First-principles data

Al2Fe8Si (C2/m), (001) surface plane, 10.6 Å thick / r2SCAN (remark: doubtful) / vacuum work function: 4.06 eV
AlInAu3 (P2_1/m), (010) surface plane, 4.3 Å thick / LDA / vacuum work function: 4.57 eV
BiAlS2 (R-3m), (11-20) surface plane, 5.2 Å thick / rev-vdW-DF2 / vacuum work function: 4.93 eV
Sc5TiIn6 (Immm), (001) surface, 19.9 Å film / SOGGA / vacuum work function: 3.77 eV
CuZrHf4 (P4/mmm), (110) surface plane, 8.8 Å thick / PBEsol / vacuum work function: 4.03 eV
PtAg3, (010) film, about 8 Å thick ({110} on the underlying cubic axes), with Cd for the outermost Ag / HSE06 / vacuum work function: 3.82 eV
Al5Ni2Co3, (101) slab, roughly 11 Å in thickness, a {510} face of the cubic parent, outermost aluminum substituted with copper / PBEsol / vacuum work function: 4.46 eV
SnAu (Pnma), (100) surface plane, 8.7 Å thick / r2SCAN (remark: doubtful) / vacuum work function: 4.39 eV
IrSr2N2 (I4/mmm), (001) surface plane, 12.4 Å thick / HSE06 / vacuum work function: 1.36 eV
MoZrN (P4/nmm), (100) surface plane, 4.8 Å thick / HSE06 / vacuum work function: 3.35 eV
Ni3Co2As2, (010) slab, thickness: approx. 11 Å, indexing: ordered cell, substitution: Ru for outermost Co / r2SCAN (remark: doubtful: a missing or small moment may come from starting with too little spin, or none) / vacuum work function: 4.45 eV
Au2Sn3 (P63/mmc), (0001) surface, 13.1 Å film / rev-vdW-DF2 / vacuum work function: 4.27 eV
MnP-type PdGe (Pnma), (110) surface, 6.1 Å film / SOGGA / vacuum work function: 4.52 eV
MoLuRa2O6 (Fm-3m), (110) surface plane, 8.9 Å thick / PBEsol / vacuum work function: 2.97 eV
Pt3Ga (I4/mcm), (101) surface, 9.0 Å film / TM / vacuum work function: 5.15 eV
orthogersdorffite (NiAsS), (010) surface plane, 16.8 Å thick / LDA / vacuum work function: 4.93 eV